Calculated properties

- SrAu11Sn (C2/m): r²SCAN average atomic basin volume of strontium from Bader analysis 18.4 Å3, average atomic basin volume of gold from Bader analysis 20.2 Å3, average atomic basin volume of tin from Bader analysis 17.1 Å3